[DFT (r2SCAN)] InGaZnO₄ (amorphous), O atom (bonded to 1 In, 1 Ga and 2 Zn at 1.95 to 2.10 Å), defect-free, quenched sample 1 (remark: such values missed their lab check; a learned potential made the glass): C_Q (e²qQ/h) of ¹⁷O = -1.80 MHz, quadrupole asymmetry parameter η = 0.77